Computed values

When As₂Se₃ (P-1, No. 2) is calculated with r2SCAN+rVV10, the elastic constant (C24) is 0.0 GPa, the elastic constant (C25) is 1.2 GPa, the elastic constant (C26) is 0.7 GPa, the elastic constant (C34) is -1.9 GPa, the elastic constant (C35) is 0.1 GPa and the elastic constant (C36) is 1.0 GPa.
When Mn₂Pd₃Au₂ (C2/m, No. 12) is calculated with r²SCAN, the magnetic moment is 0.0 μB/atom.
When TlAcTeO6 (P-31c) is calculated with HSE06, the theoretical least direct gap is 3.49 eV, the theoretical band gap with spin-orbit coupling is 3.45 eV and the theoretical least direct gap with spin-orbit coupling is 3.45 eV.
When RbKHgF₆ (P3m1, No. 156) is calculated with r²SCAN, the electrons per atom (filled shells, Rb 4p) is 6.0, the band centre from the valence band top (filled shells, Rb 4p) is -6.98 eV, the electrons per atom (filled shells, K 3p) is 6.0, the band centre from the valence band top (filled shells, K 3p) is -10.03 eV, the electrons per atom (filled shells, Hg 5d) is 9.3 and the band centre from the valence band top (filled shells, Hg 5d) is -5.59 eV.
We ran r2SCAN+U on TlZn₂PuCl₈ (R-3, No. 148) and found that its electrons per atom (filled shells, Tl 6s) is 2.0, its band centre from the valence band top (filled shells, Tl 6s) is -3.82 eV, its electrons per atom (filled shells, Tl 6p) is 0.6, its electrons per atom (filled shells, Zn 3d) is 10, its band centre from the valence band top (filled shells, Zn 3d) is -5.94 eV and its electrons per atom (filled shells, Pu 6d) is 1.7.
We ran r²SCAN on Sc₃IrCu₂ (P-3m1, No. 164) and found that its mean Bader basin volume (Sc) is 10.8 Å³, its mean Bader basin volume (Ir) is 28.5 Å³ and its mean Bader basin volume (Cu) is 20.0 Å³.
We ran r2SCAN+rVV10 on EuInCl₃ (Cmcm, No. 63) and found that its electron effective mass is 0.49 m_e.
We ran r2SCAN+U on InVF₆ (Fm-3m, No. 225) and found that its effective density of valence states at 300 K is 9.3e+20 per cm³ and its distance to the next valence band of its spin is 0.00 eV.